{"formula": "Ca3YAl8", "sg": "R3m", "xc": "r2SCAN", "ρ × λ (worst axis) [×10⁻¹⁶ Ω m²]": 16.9}
{"formula": "Pd₃Ge₂", "sg": "Cmcm, #63", "xc": "r2SCAN", "ρ × λ (worst axis) [×10⁻¹⁶ Ω m²]": 19.5}
{"formula": "Y₂NiGe₃", "sg": "Pmm2, #25", "xc": "r2SCAN", "ρ × λ (worst axis) [×10⁻¹⁶ Ω m²]": 29.3}
{"formula": "LaMg₈Sb₆", "sg": "R3̄, #148", "xc": "r2SCAN+rVV10", "ρ × λ (worst axis) [×10⁻¹⁶ Ω m²]": 584}
{"formula": "Ta₂Ru₃", "sg": "I4/mmm, #139", "xc": "r2SCAN", "ρ × λ (worst axis) [×10⁻¹⁶ Ω m²]": 38.0, "transport spin polarization [%]": -6}
{"formula": "Zr₄Sn", "sg": "Imma, #74", "xc": "r2SCAN", "ρ × λ (worst axis) [×10⁻¹⁶ Ω m²]": 43.9}
{"formula": "AcIrZn", "sg": "P6₃/mmc, #194", "xc": "r2SCAN", "ρ × λ (worst axis) [×10⁻¹⁶ Ω m²]": 18.2}
{"formula": "Ti₂TaPt", "sg": "Ama2, #40", "xc": "r2SCAN", "ρ × λ (worst axis) [×10⁻¹⁶ Ω m²]": 16.4}
{"formula": "CaMg9Pd3", "sg": "C2/m", "xc": "r2SCAN", "ρ × λ (worst axis) [×10⁻¹⁶ Ω m²]": 19.5}
{"formula": "BaIn₂Si₂", "sg": "Cmcm, #63", "xc": "r2SCAN", "ρ × λ (worst axis) [×10⁻¹⁶ Ω m²]": 69.6}
{"formula": "AgInSn3", "sg": "C2/m", "xc": "r2SCAN", "ρ × λ (worst axis) [×10⁻¹⁶ Ω m²]": 14.9}
{"formula": "Ti₂ReHg", "sg": "P4/mmm, #123", "xc": "r2SCAN", "ρ × λ (worst axis) [×10⁻¹⁶ Ω m²]": 13.6}